{"compound": "YMn4B4", "space_group": "No. 137", "method": "r2SCAN meta-GGA", "density [g/cm³]": 6.05, "formation energy with respect to competing phases [meV/atom]": 135, "cohesive energy per atom [eV atom⁻¹]": 4.96, "DOS(E_F) [per eV per atom]": 0.45}
{"compound": "cubic perovskite KBiO3", "space_group": "Pm-3m", "method": "r2SCAN meta-GGA", "density [g/cm³]": 6.66, "formation energy with respect to competing phases [meV/atom]": 74, "cohesive energy per atom [eV atom⁻¹]": 3.55, "DOS(E_F) [per eV per atom]": 0.40}
{"compound": "MgZrN2", "space_group": "No. 141", "method": "r2SCAN meta-GGA", "density [g/cm³]": 5.21, "formation energy with respect to competing phases [meV/atom]": -112, "cohesive energy per atom [eV atom⁻¹]": 5.85}
{"compound": "Cs2Ta3I9", "space_group": "No. 12", "method": "rev-vdW-DF2", "density [g/cm³]": 6.10, "formation energy with respect to competing phases [meV/atom]": 18}
{"compound": "MnIr2Ga4", "space_group": "No. 88", "method": "r2SCAN meta-GGA", "density [g/cm³]": 10.30, "formation energy with respect to competing phases [meV/atom]": 113, "cohesive energy per atom [eV atom⁻¹]": 4.46, "DOS(E_F) [per eV per atom]": 0.25}
{"compound": "Si7P3H13", "space_group": "No. 146", "method": "r2SCAN meta-GGA", "density [g/cm³]": 0.94, "formation energy with respect to competing phases [meV/atom]": 19, "cohesive energy per atom [eV atom⁻¹]": 3.21}
{"compound": "RbZn2Sb2", "space_group": "No. 139", "method": "DFT (PBEsol)", "density [g/cm³]": 5.47, "DOS(E_F) [per eV per atom]": 0.21}
{"compound": "V(OH)2", "space_group": "No. 164", "method": "r2SCAN+rVV10", "density [g/cm³]": 3.51, "formation energy with respect to competing phases [meV/atom]": 140, "cohesive energy per atom [eV atom⁻¹]": 4.61}
{"compound": "Zr2WFe3", "space_group": "P63/mmc", "method": "DFT (PBE)", "density [g/cm³]": 9.64, "formation energy with respect to competing phases [meV/atom]": 50, "cohesive energy per atom [eV atom⁻¹]": 6.13, "DOS(E_F) [per eV per atom]": 0.99}
{"compound": "BiAl4Se5", "space_group": "No. 38", "method": "r2SCAN+rVV10", "density [g/cm³]": 4.51, "formation energy with respect to competing phases [meV/atom]": 19, "cohesive energy per atom [eV atom⁻¹]": 3.91}
{"compound": "LaLu2Zn9", "space_group": "No. 166", "method": "r2SCAN meta-GGA", "density [g/cm³]": 8.37, "formation energy with respect to competing phases [meV/atom]": 23, "cohesive energy per atom [eV atom⁻¹]": 2.51, "DOS(E_F) [per eV per atom]": 0.52}
{"compound": "SrMgCu", "space_group": "No. 62", "method": "DFT (PBE)", "density [g/cm³]": 3.73, "cohesive energy per atom [eV atom⁻¹]": 2.30, "DOS(E_F) [per eV per atom]": 0.66}
{"compound": "ThVN3", "space_group": "No. 62", "method": "DFT (PBE)", "density [g/cm³]": 9.25, "formation energy with respect to competing phases [meV/atom]": -7, "cohesive energy per atom [eV atom⁻¹]": 6.71, "DOS(E_F) [per eV per atom]": 0.11}
{"compound": "Cr4B11", "space_group": "R3m", "method": "DFT (PBE)", "density [g/cm³]": 4.81, "formation energy with respect to competing phases [meV/atom]": 48, "cohesive energy per atom [eV atom⁻¹]": 6.00, "DOS(E_F) [per eV per atom]": 0.34}
{"compound": "CsNi2F8", "space_group": "No. 10", "method": "r2SCAN+U", "density [g/cm³]": 3.75, "formation energy with respect to competing phases [meV/atom]": 35}
{"compound": "Zr3Cd", "space_group": "No. 221", "method": "r2SCAN meta-GGA", "density [g/cm³]": 7.27, "formation energy with respect to competing phases [meV/atom]": 18, "cohesive energy per atom [eV atom⁻¹]": 4.61, "DOS(E_F) [per eV per atom]": 0.74}
{"compound": "K3Mn2Cl7", "space_group": "I4/mmm", "experiment": "density = 2.47 g/cm³ (K3Mn2Cl7 type, tetragonal, X-ray density)", "method": "r2SCAN+U+rVV10", "density [g/cm³]": 2.50, "formation energy with respect to competing phases [meV/atom]": 19}
{"compound": "TlMn3O6", "space_group": "No. 8", "method": "r2SCAN+rVV10", "density [g/cm³]": 5.49, "formation energy with respect to competing phases [meV/atom]": 49, "cohesive energy per atom [eV atom⁻¹]": 4.86}
{"compound": "VNi3Al2", "space_group": "No. 164", "method": "r2SCAN meta-GGA", "density [g/cm³]": 6.56, "cohesive energy per atom [eV atom⁻¹]": 4.79, "DOS(E_F) [per eV per atom]": 0.56}
{"compound": "Mn2NiGaSn", "space_group": "P-6m2", "method": "r2SCAN meta-GGA", "density [g/cm³]": 7.29, "formation energy with respect to competing phases [meV/atom]": -5, "cohesive energy per atom [eV atom⁻¹]": 3.69, "DOS(E_F) [per eV per atom]": 0.32}
{"compound": "Hg3AlAsTe3", "space_group": "No. 160", "method": "r2SCAN+rVV10", "density [g/cm³]": 7.17, "formation energy with respect to competing phases [meV/atom]": 52, "cohesive energy per atom [eV atom⁻¹]": 2.29}
{"compound": "Cs2RuH5", "space_group": "No. 8", "method": "r2SCAN meta-GGA", "density [g/cm³]": 4.01, "formation energy with respect to competing phases [meV/atom]": -89, "cohesive energy per atom [eV atom⁻¹]": 2.66}
{"compound": "BaNiO2", "space_group": "No. 43", "method": "r2SCAN meta-GGA", "density [g/cm³]": 6.25, "formation energy with respect to competing phases [meV/atom]": 226, "cohesive energy per atom [eV atom⁻¹]": 4.93}
{"compound": "yavapaiite-type BaGe(PO4)2", "method": "DFT (PBE)", "density [g/cm³]": 4.08, "formation energy with respect to competing phases [meV/atom]": -26, "cohesive energy per atom [eV atom⁻¹]": 5.45}